DFT results

PET-OMat-S (machine-learned potential) predicts that monoclinic Ag2Al2SSe3 [C2] has a transverse speed of sound in a polycrystal of 1.976 km/s and an elastic Debye temperature of 228.4 K. HISS gives a (11-20)-oriented surface of hexagonal AgGe2La2Pd [P-6m2] (4.4 Å thick layer) a density of states within about 0.2 eV of the Fermi level of 0.731 states/eV per atom.